Simulation summary

DFT (LDA) run on (110)-oriented monoclinic BaPt2Sb2 surface [C2/m], d_slab = 19.1 Å finished: density of states within about 0.2 eV of the Fermi level = 0.519 states/eV per atom
DFT-PBEsol run on monoclinic C2SiTi2V2 [C2/m] finished: energy of formation = -0.5 eV per atom
r2SCAN+SOC run on (101)-oriented tetragonal Nb2TaW3 surface [P4/mmm], d_slab = 12.2 Å finished: work function = 3.8 eV
optB88-vdW run on trigonal Ag5Co4Cu3 [P3m1] finished: density of states within about 0.4 eV of the Fermi level = 0.725 states/eV per atom, spin polarisation near the Fermi level = -55.12 %, largest spin moment on one atom = 1.696 μB
PET-OMat-S+D3(BJ) (machine-learned potential) run on (11-20)-oriented hexagonal As2BaCa surface [P-6m2], d_slab = 14.2 Å finished: surface energy = 0.9 J/m²
DFT-r2SCAN run on θ-Al2Cu, Cd-on-Cu substitution (CdCu), 6.25% Cd doping finished: lattice constant a = 6.060 Å, lattice constant c = 4.800 Å, mean distance from the doped site to its 10 nearest neighbours = 2.674 Å, change in volume per atom = 2.041 %
DFT-r2SCAN run on trigonal CInNZr3 [P-3m1], neutral vacancy on the N sublattice (VN), 36-atom cell, μi = μi(pure element) finished: defect formation energy = 3.6 eV
rev-vdW-DF2 run on rhombohedral NbNi5Sn5Zr4 [R3m], Ge-on-Sn substitution (GeSn) (site 5 of 5), 1 of 15 replaced (remark: doubtful: it includes the strain energy of another functional's geometry) finished: substitution energy = -0.3 eV
vdW-DF-cx run on rhombohedral AlLaO3 [R-3c], Pb-on-Al substitution (PbAl), 7.14% Pb doping finished: net spin moment of the cell = 1 μB, largest spin moment on one atom = 0.275 μB
PET-OMat-S (machine-learned potential) run on tetragonal Ba5MgSr4 [P4/mmm] finished: volume = 57 Å³ per atom
DFT-r2SCAN run on Na2YTlBr6 [R3], neutral Y-on-Na antisite (site 2 of 2), 40-atom cell finished: mean outward shift of the defect site's first shell of neighbours = -0.094 Å, largest shift of a host atom = 0.256 Å
r2SCAN+D3(BJ) run on trigonal CNSi2Ti4 [P-3m1], neutral N antisite on the C site (NC), 32-atom cell, μi = μi(pure element) finished: defect formation energy = -2.0 eV
DFT-r2SCAN run on InAl3P4 [P-4m2], neutral In vacancy, 64-atom cell finished: calculated widest gap near the Fermi level = 1.353 eV, calculated gap between filled and empty levels = 0.000 eV
BEEF-vdW run on SrMgAgZn [R3m] (remark: doubtful: it includes the strain energy of another functional's geometry) finished: energy of formation = -0.2 eV per atom
vdW-DF2 run on orthorhombic LaO4Ta, Bi-on-Ta substitution (BiTa), 1 of 4 replaced (remark: doubtful: it includes the strain energy of another functional's geometry) finished: substitution energy = 8.9 eV
optB88-vdW run on (11-20)-oriented trigonal Ba3PoSe2 surface [P-3m1], d_slab = 9.5 Å (remark: doubtful: it includes the strain energy of another functional's geometry) finished: surface energy = 0.7 J/m²
DFT-PBEsol run on hexagonal AuLa2Si2Zn [P-6m2] finished: bulk modulus = 89 GPa
DFT-HSE06 run on (110)-oriented tetragonal Au2MgY surface [P4/mmm], d_slab = 7.2 Å finished: density of states within about 0.2 eV of the Fermi level = 0.398 states/eV per atom
rev-vdW-DF2 run on tetragonal TaW [P4/nmm], Pb-on-Ta substitution (PbTa), 1 of 16 replaced (remark: doubtful: it includes the strain energy of another functional's geometry) finished: substitution energy = 3.1 eV
MS0 run on (100)-oriented monoclinic AlCsTe2 surface [C2/c], d_slab = 11.1 Å finished: ionization potential = 4.7 eV
DFT-r2SCAN run on Mg5AuZn2 [I4/mcm] (remark: doubtful: the k-mesh, or the interpolation on it, may be too coarse) finished: lattice constant a = 6.988 Å, lattice constant c = 12.45 Å
DFT-PBEsol run on triclinic AsNbPTa [P1], Mo-on-Nb substitution (MoNb) (next to 2 As and 4 P), 1 of 12 replaced finished: substitution energy = 0.9 eV
MS-B86bl run on rhombohedral HfNb3O6 [R-3], Y-on-Hf substitution (YHf), 1 of 4 replaced (remark: doubtful: the moment doesn't fit the electron count, so bands are partly filled on this k-mesh) finished: net spin moment of the cell = 0.768 μB, largest spin moment on one atom = 0.085 μB
rVV10 run on trigonal Ga3In5S3Se5 [P3m1], neutral vacancy on the In sublattice (VIn) (site 4 of 5), 48-atom cell, μi = μi(pure element) finished: defect formation energy = 3.1 eV